Relaxed structures from a DFT study of Hf on Al's site next to La on Al's site in Al2O3 (R-3c)

They can include metastable forms, forms that only their symmetry keeps from distorting, and reference structures, such as a clean host or a free molecule. Many lattices were held, and may come from another functional. Learned potentials proposed many of the starting structures, and made any amorphous part.

A supercell with the defect (74 Al, 1 Hf, 1 La and 114 O atoms, charge +2, net moment 1 μB), relaxed in HSE06:
190
Lattice="4.7596 10.9917 -4.3321 7.1393 -9.6178 -4.3321 -11.8989 -1.374 -4.3321" pbc="T T T"
Al 0.033 0.009 -11.102
Al 0.038 -2.789 -10.632
Al -2.363 1.432 -10.631
Al 2.404 1.376 -10.59
O -0.926 -4.137 -9.762
O -3.176 -2.98 -9.789
O 1.666 -2.867 -9.768
O -0.593 -1.262 -9.795
O 4.046 -1.252 -9.754
O 1.496 0.02 -9.755
O 6.242 0.006 -9.769
O -3.365 0.123 -9.791
O -0.713 1.265 -9.765
O -3.108 2.875 -9.763
O -0.932 4.117 -9.758
O -3.127 5.374 -9.751
O -3.113 -5.425 -9.744
O 4.05 1.268 -9.749
O 1.655 2.833 -9.739
Al -4.78 -5.51 -8.916
Al 0.018 -5.505 -8.917
Hf -2.385 -1.37 -8.906
Al 2.398 -1.38 -8.948
Al 7.136 -1.381 -8.924
Al -4.76 2.767 -8.913
Al -0.002 2.765 -8.914
Al 4.761 2.751 -8.897
Al -2.429 6.853 -8.907
Al 2.41 -4.131 -8.455
Al -4.755 -8.244 -8.426
Al -2.383 -4.238 -8.421
Al 4.769 0.013 -8.437
Al 9.517 0 -8.413
Al -4.851 0.054 -8.408
Al 0.097 0.066 -8.432
Al -2.381 4.134 -8.435
Al 2.375 4.075 -8.416
Al -4.755 8.255 -8.419
O -3.833 -9.616 -7.594
O -6.41 -8.353 -7.598
O -1.659 -8.357 -7.57
O -4.04 -6.77 -7.58
O 0.724 -6.756 -7.569
O -6.235 -5.507 -7.607
O -1.45 -5.529 -7.557
O 3.311 -5.485 -7.581
O -4.054 -4.262 -7.607
O 0.767 -4.277 -7.608
O 5.493 -4.232 -7.587
O -1.569 -2.764 -7.592
O -6.442 -2.638 -7.598
O 3.123 -2.628 -7.607
O 7.862 -2.639 -7.606
O -3.964 -1.366 -7.57
O 0.961 -1.368 -7.625
O 5.68 -1.37 -7.599
O 10.435 -1.374 -7.575
O -6.444 -0.096 -7.561
O 3.128 -0.086 -7.591
O 7.874 -0.106 -7.572
O -1.563 0.003 -7.58
O -4.043 1.52 -7.607
O 0.767 1.511 -7.567
O 5.49 1.493 -7.59
O 10.25 1.481 -7.578
O -6.223 2.76 -7.577
O -1.439 2.775 -7.594
O 3.317 2.752 -7.569
O 8.063 2.752 -7.61
O -4.034 4.023 -7.603
O 0.733 4.004 -7.575
O 5.488 4.016 -7.574
O -6.41 5.606 -7.598
O -1.662 5.604 -7.576
O 3.105 5.599 -7.574
O -3.842 6.875 -7.589
O -6.405 8.129 -7.611
O -1.665 8.128 -7.574
O -4.023 9.733 -7.575
O 0.914 6.832 -7.53
Al -4.837 -2.804 -6.753
Al 0.102 -2.818 -6.839
Al 4.759 -2.755 -6.755
Al 9.509 -2.782 -6.763
Al 7.119 1.399 -6.76
Al -2.394 1.474 -6.762
Al -4.745 5.495 -6.757
Al -7.141 -6.861 -6.745
Al -2.399 -6.895 -6.725
Al 2.372 -6.84 -6.729
Al -7.147 1.402 -6.717
Al 2.411 1.402 -6.722
Al -0.02 5.47 -6.725
Al 4.754 5.477 -6.72
Al -2.379 9.619 -6.739
Al -4.78 -5.509 -6.263
Al 4.759 -5.499 -6.266
Al 7.086 -1.39 -6.298
Al 2.446 -1.302 -6.322
Al -9.529 2.731 -6.251
Al 0.019 2.746 -6.255
Al -4.76 2.767 -6.259
Al 4.76 2.765 -6.252
Al -2.373 6.876 -6.264
Al 2.368 -9.576 -6.242
Al -0.013 -5.519 -6.246
Al -7.147 -1.358 -6.249
Al 2.341 6.844 -6.228
Al 7.14 6.865 -6.23
La -2.297 -1.378 -5.629
O 1.586 -2.775 -5.539
O 4.031 -9.73 -5.436
O 6.398 -8.155 -5.44
O 1.641 -8.113 -5.4
O -0.927 -6.877 -5.397
O 3.833 -6.856 -5.415
O -3.126 -5.685 -5.41
O 1.644 -5.593 -5.407
O 6.404 -5.621 -5.42
O -5.608 -4.062 -5.443
O -0.715 -3.992 -5.392
O 4.02 -4.01 -5.425
O -3.506 -3.112 -5.395
O 6.197 -2.76 -5.434
O -8.069 -2.741 -5.414
O -0.114 -1.583 -5.358
O -10.232 -1.482 -5.392
O -5.486 -1.494 -5.406
O 4.044 -1.478 -5.435
O -7.872 0.12 -5.399
O 1.733 0.149 -5.408
O 6.412 0.123 -5.426
O -3.325 0.47 -5.403
O -0.912 1.342 -5.408
O -10.45 1.362 -5.412
O -5.736 1.423 -5.403
O 3.866 1.393 -5.404
O -7.891 2.648 -5.403
O 1.664 2.64 -5.399
O 6.382 2.659 -5.41
O -3.081 2.762 -5.444
O -5.482 4.243 -5.429
O -0.711 4.229 -5.411
O 4.023 4.246 -5.412
O -3.297 5.522 -5.421
O 1.456 5.483 -5.396
O 6.201 5.502 -5.417
O -0.733 6.752 -5.416
O 4.017 6.782 -5.447
O 6.416 8.349 -5.415
O 1.652 8.362 -5.429
O 3.827 9.619 -5.43
Al 4.753 -8.235 -4.592
Al -9.517 0.003 -4.564
Al 4.761 -0.006 -4.575
Al 2.379 4.126 -4.561
Al -2.361 4.175 -4.581
Al 4.765 8.245 -4.584
Al -2.401 -4.269 -4.541
Al 2.432 -4.183 -4.523
Al -4.869 0.059 -4.544
Al 0.155 0.091 -4.501
Al 2.373 -6.881 -4.091
Al -4.817 -2.828 -4.082
Al 4.751 -2.751 -4.108
Al -7.172 1.4 -4.08
Al 2.445 1.403 -4.077
Al -2.426 1.464 -4.086
Al 0.008 5.49 -4.091
Al 4.757 5.489 -4.087
Al 0.019 -2.798 -3.945
O -3.982 -1.276 -3.358
O -1.478 -0.055 -3.38
O 3.101 -2.869 -3.26
O -1.687 -2.805 -3.339
O 3.108 5.382 -3.259
O 3.105 -5.397 -3.244
O 0.942 -4.14 -3.243
O 0.76 -1.268 -3.172
O -6.223 0.013 -3.24
O 3.307 0.004 -3.241
O -4.052 1.288 -3.197
O 0.763 1.266 -3.225
O -1.641 2.869 -3.245
O 3.116 2.876 -3.234
O 0.923 4.117 -3.241
Al -2.398 -1.36 -2.368
Al 2.416 -1.377 -2.383
Al 0.001 2.754 -2.398
Al 0.04 -0.014 -1.879
